## rutile GeO$_{2}$ (space group P4$_{2}$/mnm, no. 136), Ir$_{\mathrm{Ge}}$, charge +1, spin 1, about D2h symmetry, nucleus: Ge with 6 O at 1.87 to 1.95 Å, 3.47 Å from the atom with the most spin, mean of 4 alike
PBEsol on HSE06 geometries results
⁷³Ge quadrupolar coupling constant: 17.4 MHz
Voronoi atomic spin population ρ: -0.001 electrons